Computed values

## elementary step BH₂OC(CF₃)(CHC(CF₃)(O))* → BH₂* + hfac* over Rh(211), hfac: hexafluoroacetylacetonate
RPBE//rev-vdW-DF2 results
activation barrier from the adsorbed reactant: 0.93 eV
energy of the transition state relative to the gas-phase reactant: 0.34 eV

## gaseous NbBr3, name: niobium tribromide
binary-encounter-Bethe (BEB) theory on Hartree-Fock orbitals with an ωB97M-V threshold results
remark: not checked against measurements; Hartree-Fock's electronic state may differ from DFT's
total electron-impact ionization cross section at 70 eV: 15.7 Å²
total electron-impact ionization cross section at 100 eV: 14.8 Å²
total electron-impact ionization cross section at 200 eV: 11.2 Å²
total electron-impact ionization cross section at 500 eV: 6.38 Å²
total electron-impact ionization cross section at 1000 eV: 3.82 Å²

## 3-cation-layer rutile (P42/mnm) TiO₂(101) slab in vacuum, clean slab
r²SCAN+rVV10 results
remark: not checked against measurements
surface stress along the cell's 4.58 Å edge (positive if tensile): 0.70 N/m
surface stress perpendicular to the cell's 4.58 Å edge (positive if tensile): 0.69 N/m
magnitude of the shear surface stress along the cell's 4.58 Å edge: 0.04 N/m

## Sc₃Ni₂Si₃ [#63], r2SCAN-optimized geometry with lattice parameters a < b < c
r2SCAN meta-GGA results
ballistic conductance per area (across the (001) plane): 0.200 ×10¹⁵ S/m²
ballistic conductance per area (across the (100) plane): 0.300 ×10¹⁵ S/m²
ballistic conductance per area (across the (010) plane): 0.294 ×10¹⁵ S/m²
ballistic conductance per area (across the (110) plane): 0.302 ×10¹⁵ S/m²
ballistic conductance per area (across the (101) plane): 0.293 ×10¹⁵ S/m²
ballistic conductance per area (across the (011) plane): 0.266 ×10¹⁵ S/m²

## adsorbed Co(CO)₃ on Al/Co-terminated CoAl(110)
rev-vdW-DF2 results
shortest bond from adsorbate Co to surface Al: 2.39 Å
shortest bond from adsorbate Co to surface Co: 2.40 Å
shortest bond from adsorbate C to surface Co: 1.90 Å
longest Co-C bond length within the adsorbate: 1.88 Å
longest C-O bond length within the adsorbate: 1.19 Å

## splitting of the Si–O linkage of Si(NH₂)(OH)₂-OSiH₃ (a molecular model of silicon oxynitride) by the HF₂⁻ anion in aqueous media, extra explicit H2O: 3, etchant: 1 M, path: second alternative to the lowest found, mechanism: associative
r²SCAN-D4/SMD//B3LYP-D4 results
remark: this method missed its lab check
Gibbs energy barrier at 25 °C (largest rise from the reactants or any minimum reached first): 73.2 kJ/mol

## intermediate in the aqueous oxidation of the Si-H bond of SiH(GeH3)2-H (a cluster model of SiGe) by H2O2, 3 further explicit waters, etchant at 1 mol/L, multistep oxidation; at this point: adduct
ωB97M-V/SMD//B3LYP-D4 results
Si-H Wiberg bond order (bond to the leaving group): 0.81
intrinsic atomic orbital charge on the central Si: 0.42 e
intrinsic atomic orbital charge on the leaving H: -0.25 e
Si-O Wiberg bond order (new bond): 0.27

## O-site N in amorphous In-Ga mixed oxide ([In]:[Ga] = 3:1), fourfold O site in the pristine host, with Ga at 1.91 Å and In at 2.20, 2.21 and 2.33 Å
r2SCAN meta-GGA results
remark: a learned potential made the glass; not checked against measurements, and a related check on crystals missed; one site in one model
reaction energy of filling the O vacancy (negative if favourable) (from ½N2, charge 0 when empty and -1 when filled, Fermi level at the conduction band minimum): 0.12 eV
reaction energy of filling the O vacancy (negative if favourable) (from ½N2, charge +2 when empty and -1 when filled, Fermi level at the conduction band minimum): 1.25 eV

## InGaZnO₄ [#10], complex of a F interstitial defect and a F interstitial defect (Fᵢ–Fᵢ), Ga and Zn ordered in rows, charge -1, spin 1/2, about Cs symmetry, nucleus: Zn with 6 O at 2.00 to 2.29 Å, 2.24 Å from the atom with the most spin
DD-PBE0 on HSE06 geometries results
remark: this charge is never the stable one
net spin on the atom (in its Voronoi cell): 0.006 electrons

## the aqueous cleavage of the Y-O bond of Y(OH)F(H2O)-OY(OH)2(H2O) (a cluster model of Y2O3) by OH⁻, 3 further explicit waters, etchant at 1 mol/L, hydrolysis
ωB97M-V/C-PCM//B3LYP-D4 results
remark: this method missed its lab check; includes the metal's uptake of water; the metal may hold too few waters; forms with a further bridge, which can be much lower, were left out
Gibbs energy of the reactant complex relative to the separated reactants (25 °C): -157.5 kJ/mol
Gibbs energy of the transition state relative to the separated reactants (Y-O breaks, 25 °C): -104.3 kJ/mol
Gibbs energy of the product complex relative to the separated reactants (25 °C): -97.4 kJ/mol

## MgO [#225], complex of a Mg vacancy and N substituting for O (V(Mg)–N(O)), most stable geometry for each charge state
r2SCAN meta-GGA results
remark: not checked against measurements
transition level above valence band (-1/-2): 1.55 eV
pressure coefficient of the transition level's height above the valence band (-1/-2): 15 meV/GPa
pressure coefficient of the transition level's depth below the conduction band (-1/-2): 46 meV/GPa

## gas-phase dissociative electron attachment e⁻ + Rh(CO)(PMe3) → Rh(CO)⁻ + PMe3
PBE0-D3(BJ)//ωB97X-D3(BJ) results
remark: not checked against measurements
thermochemical threshold energy at 0 K: 0.69 eV

## a 5-atom Au cluster on bare Ge(100), with buckled dimers (p(2×2)), lowest heaped or upright form
r²SCAN+rVV10 results
shortest Au-Au distance within the cluster: 2.71 Å
shortest distance to a surface Ge atom: 2.38 Å
net Bader charge on the cluster: -0.99 e
net Hirshfeld spin moment on the cluster: 0.0 μB
adhesion energy against the free cluster frozen in this shape (positive if bound): 8.47 eV

## zinc-blende-type Ga₀.₇₅Sc₀.₂₅N alloyed with B at a cation fraction of 16.7%, stress-free, Ga₂₈Sc₁₂B₈N₄₈ SQS supercell, one configuration
r²SCAN+rVV10 results
remark: not checked against measurements
lattice constant a: 4.469 Å

## gas-phase reaction Ru(dmbd)(CO)2 + SiH3NHSiH3 → RuH(N(SiH3)2)(dmbd)(CO)2, second reactant: a molecular model of an imide bridge; surface modeled: silicon nitride; dmbd: 2,3-dimethylbutadiene
ωB97X-D3(BJ) results
activation entropy at 298 K and 1 bar (from separated reactants, singlet path): -214.3 J/(mol K)
zero-point contribution to the activation enthalpy (from separated reactants, singlet path): -3.1 kJ/mol

## non-crystalline In-Zn oxide of metal composition In:Zn = 2:1, In atom (bonded to 6 O at 2.10 to 2.22 Å), quenched structure 1, no defects
r2SCAN meta-GGA results
remark: such values missed their lab check, which had only other elements; a learned potential made the glass
quadrupole coupling C_Q of ¹¹⁵In: -107 MHz
field-gradient asymmetry η: 0.33

## ZrO₂, tetragonal, S.G. P42/nmc, 6.25% of cation sites occupied by Si, film constrained in plane to the (001) net of the polar phase, biaxially strained by 0%, own lowest-energy orientation, alloy modeled by one Zr₃₀Si₂O₆₄ SQS
r²SCAN+rVV10 results
remark: the tetragonal cell is distorted, and is tetragonal only on average
volume per cation site: 33.80 Å³
mean in-plane stress (positive if tensile): 0.9 GPa

## Mo5Si3 [I4/mcm], Cl on Si's site, the 8h Si site
RPBE results
remark: not checked against measurements
formation energy relative to that of Cl's most stable site (extreme Mo-rich limit, where a native defect costs no energy): 0.00 eV
formation energy relative to that of Cl's most stable site (extreme Si-rich limit, where a native defect costs no energy): 1.61 eV
formation energy relative to that of Cl's most stable site (chemical potentials midway between their two extremes): 0.32 eV

## bare monoclinic-phase HfO₂ (001) substrate, surface O atom (bonded to 2 Hf; level with the adsorbate-free surface's top heavy atom) beside intact adsorbed pyridine, surface coverage 0.95 nm⁻²
r²SCAN on r²SCAN+rVV10 geometries results
remark: the surface is metastable, as it has a lower form; a bond of the surface opens
Bader charge of O (ground state): -1.24 e
Bader charge of O (with the core hole, counting its charge): -0.74 e

## a bilayer of H-MoSTe (S-Mo-Te from the bottom) on MoSe2 in AbA CaC stacking, sites lettered from the bottom, anions in capitals, strained to a common lattice
rev-vdW-DF2 results
remark: not checked against measurements
electrostatic potential step (vacuum above minus below): 1434.5 mV
interlayer shear mode of rigid layers: 17.1 cm-1
interlayer breathing mode of rigid layers: 30.7 cm-1

## gas-phase ligand exchange Cu(iPr-amd) + Al(CH3)2Cl → CuCl + Al(iPr-amd)(CH3)2, iPr-amd: N,N'-diisopropylacetamidinate
PBE0-D3(BJ)//ωB97X-D3(BJ) results
remark: not checked against measurements
reaction enthalpy at 298 K: -96.7 kJ/mol

## the gas-phase reaction GeI4 → GeI3 + I
a collision-limit estimate on PBE0-D3(BJ) results
remark: not checked against measurements
log10 of an upper bound on the high-pressure rate constant in s⁻¹ (200 °C): -5.9
log10 of an upper bound on the high-pressure rate constant in s⁻¹ (300 °C): -1.7
log10 of an upper bound on the high-pressure rate constant in s⁻¹ (400 °C): 1.2

## Si on an outer site of N in free-standing monolayer MoSi2N4
HSE06 hybrid DFT results
remark: a shallow level, mostly set by the cell's size; depends on the cell's size; such values missed their lab check
transition level above valence band (0/-1): 0.44 eV
transition level below conduction band (0/-1): 1.84 eV
transition level relative to the vacuum level (0/-1): -5.36 eV

## a-SiO₂ (4.1 OH/nm²), reaction [C4H9O3P]H* + Ru(EtCp)(dmpd) → [C4H9O3P]Ru(EtCp)* + Hdmpd (Ru(EtCp)(dmpd) = (2,4-dimethylpentadienyl)(ethylcyclopentadienyl)ruthenium) at a full inhibitor layer of butylphosphonic acid (bound by BuPO3H2 + OH* → PC4H10O3* + H2O; 3.4 per nm²), supercell area 1.45 nm², p_gas = 10 Pa
transition-state theory on HSE06-D3(BJ)//r²SCAN+rVV10 results
remark: not checked against measurements; a higher saddle may lie on the way; an unconfirmed saddle; one patch of a glass that a learned potential made; the slab has a lower form; with estimated vibrations
Arrhenius activation energy of the reaction from the adsorbed state (250 °C): 1.64 eV
log10 of the rate constant of the reaction from the adsorbed state in s⁻¹ (250 °C): -1.6
log10 of the reverse rate constant in s⁻¹ (250 °C): 1.7
log10 of the forward rate per site in s⁻¹, ignoring the reverse reaction (250 °C): -10.2

## otherwise clean Si(001)-2×1 in which one Ge atom sits in the nearest like top site that has no bond to the site, reaction SiH2Cl* → SiH2* + Cl* (decomposition of an adsorbed fragment; the group's Cl moves to a surface Si atom that is three or more bonds from its site, and its Si atom bonds to a surface Si atom that is two bonds from its site) at the two atoms of one dimer (Si-SiH2Cl and Si-Cl), 2.36 nm² supercell
transition-state theory on r²SCAN+rVV10 results
remark: this method missed its lab check on barriers; the path was followed in a higher electronic state
log10 of the rate constant of crossing the barrier in s⁻¹ (400 °C): 6.6
log10 of the rate constant of crossing the barrier in s⁻¹ (600 °C): 7.8
log10 of the rate constant of crossing the barrier in s⁻¹ (800 °C): 8.6
log10 of the rate constant of crossing the barrier in s⁻¹ (1000 °C): 9.2

## the gas-phase silylation Si(CH3)4 + SiH4 → CH3Si(CH3)2SiH3 + CH4
PW6B95-D3(BJ)//ωB97X-D3(BJ) results
remark: not checked against measurements
reaction enthalpy at 298 K: -0.5 kJ/mol

## gaseous As(OMe)⁻, doublet, anion of: methoxoarsenic
ωB97X-D3(BJ) results
zero-point energy: 1.108 eV
lowest harmonic wavenumber: 124 cm-1
highest harmonic wavenumber: 3010 cm-1

## wurtzite AlN(0001) sandwiched between short-circuited B-terminated TiB₂(0001) electrodes, 8-cation-plane slab, TiB₂ in the AlB₂ structure epitaxially strained to the slab, atomically abrupt contacts, no domain walls
self-consistent HSE06 on r²SCAN+rVV10 geometries results
remark: not checked against measurements; a hybrid is unreliable in the metal
out-of-plane electric field in the film (negative if it opposes the polarization): 6.5 MV/cm

## wurtzite ZnO [#186], Ru substituting for Zn (Ru(Zn)), charge +1, spin 5/2, about C3v symmetry, nucleus: O with 4 Zn at 1.97 to 2.01 Å, 3.19 Å from the atom with the most spin
PBEsol on HSE06 geometries results
isotropic ¹⁷O hyperfine coupling a: -1.48 MHz
axial ¹⁷O hyperfine coupling b (A∥ = a + 2b): -0.38 MHz
quadrupole coupling eQVzz/h of ¹⁷O: 0.32 MHz
net spin on the atom (in its Voronoi cell): 0.011 electrons

## CuAl₂ [#140], Pd diffusion via vacancies, substitutional on the Al site, paired with V_Al
PBEsol on r²SCAN geometries results
remark: not checked against measurements
solute-vacancy binding energy (positive if they attract): 0.15 eV

## gas-phase dissociative ionization e⁻ + GaH2(NMe3) → GaH2⁺ + NMe3 + 2 e⁻
CCSD(T)//ωB97X-D3(BJ) results
remark: not checked against measurements
thermochemical threshold energy at 0 K: 8.01 eV

## aqueous [Fe(C4H4O6)(H2O)3], octahedral, quintet, ligand bound by 1 alcohol OH and 2 carboxyl O, protonated at alcohol O and coordinated alcohol O; ligand, in any protonation state: L-tartrate
ωB97M-V/SMD//B3LYP-D4 with no outer waters results
intrinsic atomic orbital charge on Fe: 1.42 e
intrinsic atomic orbital charge on the L-tartrate ligand: -1.68 e
mean intrinsic atomic orbital charge per water ligand: 0.09 e
intrinsic atomic orbital charge on the most positive H: 0.434 e
spin population on Fe: 3.78